1. ordered Cu<sub>2</sub>Te<sub>0.5</sub>S<sub>0.5</sub> (space group C222<sub>1</sub>): r2SCAN+rVV10 formation energy 0.0 eV atom⁻¹
2. Ni2 O5 Zn1 (space group C2/m): r²SCAN formation energy -1.0 eV atom⁻¹